DFT results

[HSE06@PBE] ordered As2S1.5Se1.5, two-dimensional (2D) nanosheet, -1% in-plane biaxial strain (remark: doubtful): ionization potential (IP) = 5.54 eV
[LDA] SnSi5 (Imm2, #44): lowest zone-center optical phonon frequency (negative if imaginary) = 94.15 cm⁻¹
[GW (G0W0 from PBE)] cubic perovskite calcium titanium oxide: calculated bandgap energy = 3.43 eV [lab value: CaTiO3 (perovskite, Pnma): band gap 3.5 eV (approximate)]
[WC] ordered Ta0.5Nb0.5Co3 (P4/mmm, #123): ΔE_f = -0.23 eV atom⁻¹